DFT results

* Pd4Si in Cmmm, #65, (001) facet, Pd2Si-terminated, with 2 Pd beneath: r2SCAN work function Φ 5.12 eV
* SrCu9Sn4 in I4/mcm, #140, (110) facet, Sr-terminated, with Sn beneath: r2SCAN work function Φ 2.58 eV
* HoCu4Ag in F-43m, #216, (100) facet, Ag-terminated, with 2 Cu beneath: r2SCAN work function Φ 4.27 eV
* NaVSe2 in R-3m, #166, (11-26) facet, Se-terminated, with NaV beneath: r2SCAN work function Φ 4.34 eV
* PbTaS2 in P63/mmc, #194, (10-11) facet, Pb-terminated, with S beneath: r2SCAN work function Φ 4.20 eV
* niobium tetratelluride in P4/mcc, #124, (100) facet, Te-terminated, with Te and Nb beneath: r2SCAN+rVV10 work function Φ 4.86 eV
* DyZn5 in P6/mmm, #191, (10-11) facet, terminated by half a layer of Zn, with Zn and DyZn2 beneath: r2SCAN work function Φ 4.31 eV
* LaRh6Ge4 in P-6m2, #187, (10-10) facet, terminated by half a layer of La, with 2 Rh beneath: r2SCAN work function Φ 3.13 eV
* ThRh4B4 in P42/nmc, #137, (001) facet, Rh2B2-terminated, with Rh2B2 beneath: r2SCAN work function Φ 4.89 eV
* BaCaAu2In2 in P-3m1, (10-10) surface, ending in AuIn over AuIn: r2SCAN work function Φ 3.97 eV
* CaSn in Cmcm, (110) surface, ending in Ca over Sn: r2SCAN work function Φ 2.21 eV
* Mg5Rh4Au in P4/mmm, (101) surface, ending in half a plane of MgAu over MgRh: r2SCAN work function Φ 3.86 eV
* Li2In in Cmcm, (010) surface, ending in half a plane of Li over Li: r2SCAN work function Φ 2.87 eV
* ScCu4Sn in F-43m, #216, (110) facet, terminated by 2 Cu, with ScCu2Sn beneath: r2SCAN work function Φ 4.06 eV
* DyCuGe in P63mc, #186, (10-10) facet, terminated by half a layer of Dy, with CuGe beneath: r2SCAN work function Φ 2.30 eV
* AgMnS2 in C2/m, #12, (10-1) facet, S-terminated, with AgMn beneath: r2SCAN work function Φ 5.16 eV